Computed values

* AsClFe2 [No. 99], atomically thin sheet, 3-layer stack: DFT-LDA D(E) averaged from about 0.2 eV below to about 0.2 eV above EF 0.554 states/eV per atom, spin polarization near EF 14.89 %, maximum spin magnetic moment on a single atom 2.281 μ_B
* NiFe [C2/m], (001) surface, 4.3 Å film: DFT (PBEsol) D(E) averaged from about 0.2 eV below to about 0.2 eV above EF 1.057 states/eV per atom, spin polarization near EF -67.22 %, maximum spin magnetic moment on a single atom 2.874 μ_B
* IrNiSi2 [Pmn21], (010) surface, 10.5 Å film: optB88-vdW D(E) averaged from about 0.2 eV below to about 0.2 eV above EF 0.592 states/eV per atom
* Fe2PtPd [I4/mmm], (100) surface, 5.7 Å film: DFT (PBE) D(E) averaged from about 0.2 eV below to about 0.2 eV above EF 0.872 states/eV per atom, spin polarization near EF -65.18 %, maximum spin magnetic moment on a single atom 3.323 μ_B
* (11-20)-oriented N2NbTi surface [No. 187], d_slab = 5.8 Å: r2SCAN meta-GGA D(E) averaged from about 0.2 eV below to about 0.2 eV above EF 0.558 states/eV per atom
* MnP-type PdSi [Pnma], (100) surface, 11.1 Å film: DFT (PBE) D(E) averaged from about 0.2 eV below to about 0.2 eV above EF 0.370 states/eV per atom
* AgInSn [No. 156]: DFT (PBE) D(E) averaged from about 0.2 eV below to about 0.2 eV above EF 0.441 states/eV per atom
* GePd2Si [No. 31]: DFT (PBE) D(E) averaged from about 0.2 eV below to about 0.2 eV above EF 0.268 states/eV per atom
* Ni2V, film, in (010) orientation,, thickness ≈ 7 Å, Mo substituted for the outermost V: AM05 D(E) averaged from about 0.2 eV below to about 0.2 eV above EF 1.263 states/eV per atom
* (100)-oriented GeHfSi3Ti surface [No. 5], d_slab = 6.5 Å: DFT (PBE) D(E) averaged from about 0.2 eV below to about 0.2 eV above EF 0.578 states/eV per atom
* vanadium(IV) oxide(R): RPBE D(E) averaged from about 0.2 eV below to about 0.2 eV above EF 0.469 states/eV per atom, spin polarization near EF 98.56 %, maximum spin magnetic moment on a single atom 1.032 μ_B
* AuCu [No. 59]: DFT (PBE) D(E) averaged from about 0.2 eV below to about 0.2 eV above EF 0.272 states/eV per atom, mean magnitude of the group velocity on the Fermi surface 10.46 10⁵ m/s
* (11-20)-oriented PtSeTe surface [No. 156], d_slab = 9.8 Å: DFT (PBEsol) D(E) averaged from about 0.2 eV below to about 0.2 eV above EF 0.313 states/eV per atom
* NiRuSi4 [No. 123]: DFT (PBE) D(E) averaged from about 0.2 eV below to about 0.2 eV above EF 0.355 states/eV per atom, GH 44.40 GPa, Young's modulus (Voigt–Reuss–Hill average) 121.7 GPa, C11 201.7 GPa, C12 113.5 GPa, C13 145.3 GPa
* rutile MoO2 [P42/mnm], (001) surface, 4.8 Å film: DFT (PBE) D(E) averaged from about 0.2 eV below to about 0.2 eV above EF 0.348 states/eV per atom
* (001)-oriented NiO2Sr surface [No. 63], d_slab = 5.6 Å: DFT (PBEsol) D(E) averaged from about 0.2 eV below to about 0.2 eV above EF 0.615 states/eV per atom, spin polarization near EF -99.39 %, maximum spin magnetic moment on a single atom 0.650 μ_B
* (010)-oriented C2CoY surface [No. 38], d_slab = 11.3 Å: DFT (PBE) D(E) averaged from about 0.2 eV below to about 0.2 eV above EF 0.393 states/eV per atom
* titanium monosilicide (TiSi) [No. 65], (010)-oriented surface, d_slab = 10.5 Å: DFT (PBE) D(E) averaged from about 0.2 eV below to about 0.2 eV above EF 0.719 states/eV per atom
* PdCoOSe [R3m], (11-20) surface, 4.8 Å film: DFT (PBE) D(E) averaged from about 0.2 eV below to about 0.2 eV above EF 1.071 states/eV per atom
* (001)-oriented C54 titanium disilicide surface, d_slab = 10.6 Å: DFT (PBE) D(E) averaged from about 0.2 eV below to about 0.2 eV above EF 0.564 states/eV per atom
* (001)-oriented Al2Cu surface [No. 71], d_slab = 8.3 Å: RPBE D(E) averaged from about 0.2 eV below to about 0.2 eV above EF 0.266 states/eV per atom
* L11 NiCu [R-3m]: DFT (PBE) D(E) averaged from about 0.2 eV below to about 0.2 eV above EF 0.847 states/eV per atom, mean magnitude of the group velocity on the Fermi surface 3.524 10⁵ m/s
* MoN2Zr [No. 187]: DFT (PBE) D(E) averaged from about 0.2 eV below to about 0.2 eV above EF 0.523 states/eV per atom
* PtIr [R-3m], (11-20) surface, 8.2 Å film: DFT (PBEsol) D(E) averaged from about 0.2 eV below to about 0.2 eV above EF 1.423 states/eV per atom
* lutetium nickel borocarbide (LuNi2B2C) [No. 139], (100)-oriented surface, d_slab = 3.5 Å: r2SCAN meta-GGA D(E) averaged from about 0.2 eV below to about 0.2 eV above EF 0.520 states/eV per atom
* CIn2O [No. 187]: DFT (PBEsol) D(E) averaged from about 0.2 eV below to about 0.2 eV above EF 0.127 states/eV per atom
* Mn2SiGe [P21], (100) surface, 13.7 Å film: DFT (PBEsol) D(E) averaged from about 0.2 eV below to about 0.2 eV above EF 0.625 states/eV per atom, spin polarization near EF -30.57 %, maximum spin magnetic moment on a single atom 2.704 μ_B
* 3R-CaSi2 [R-3m], (11-20) surface, 7.6 Å film: r2SCAN meta-GGA D(E) averaged from about 0.2 eV below to about 0.2 eV above EF 0.580 states/eV per atom
* CoPtSi2 [Pmn21], (100) surface, 5.1 Å film: r2SCAN meta-GGA D(E) averaged from about 0.2 eV below to about 0.2 eV above EF 0.458 states/eV per atom
* (100)-oriented GeNiPtSi surface [No. 4], d_slab = 10.8 Å: rev-vdW-DF2 D(E) averaged from about 0.2 eV below to about 0.2 eV above EF 0.393 states/eV per atom
* (010)-oriented GeSiTi surface [No. 43], d_slab = 6.5 Å: DFT (PBEsol) D(E) averaged from about 0.2 eV below to about 0.2 eV above EF 0.997 states/eV per atom
* NiPdSi2 [No. 11]: DFT (PBEsol) D(E) averaged from about 0.2 eV below to about 0.2 eV above EF 0.323 states/eV per atom